Calculated properties

Calculations on Ag6SnSO8 (space group I41/amd) with MACE-MPA-0 (machine-learned potential) yield a mean atomic volume of 15 Å3/atom.

Calculations on AlInB8P6Sb4 (space group Pm) (+2% uniaxial strain along [010]) with DFT (r2SCAN) yield a mean atomic volume of 17 Å3/atom.